Simulation summary

biaxially strained H-covered Si(001)-(2×1), ε = +1.5%, reaction Ge2H6(g) + H* → GeH3* + GeH4(g) (exchange with a surface group; the molecule's Ge atom gives one of its own H atoms to the leaving group, and takes the surface's) at a surface Si atom, periodic surface cell, 2.44 nm²; rev-vdW-DF2//r2SCAN+rVV10 (remark: not checked against measurements); activation energy from the adsorbed state: 1.45 eV; TS energy vs. separated reactants: 1.08 eV; reverse activation barrier measured from the adsorbed final state: 1.47 eV; energetic span of the reaction path, desorption included (largest rise from any state to a later one): 1.45 eV
hydroxylated (101) surface of α-cristobalite SiO2, 4.9 OH nm⁻², all single silanols, reaction O-SiMe2(NMe2)* + MeOH → O-SiMe2(OMe)* + HNMe2 (co-reactant's ligand exchange; following O-H* + SiMe2(NMe2)2 → O-SiMe2(NMe2)* + HNMe2; the grafted Si is bonded to one O of the surface), periodic surface cell, 1.63 nm²; rev-vdW-DF2//r2SCAN+rVV10 (remark: r2SCAN+rVV10 missed its lab check on barriers; a higher saddle may lie on the way); activation energy from the adsorbed state: 1.23 eV; TS energy vs. separated reactants: 0.48 eV